Simulation summary

CdAg2SiSe3Te (space group Cm, #8), biaxially strained by +3% in the (100) plane | SOGGA | strain energy 10.09 meV atom⁻¹ | mean in-plane normal stress in the tension-positive convention 2.205 GPa
SiGe5P8 (space group Cc) | PET-MAD-S 1.6 (machine-learned potential) (remark: without LO-TO splitting) | top zone-centre optical mode 513 1/cm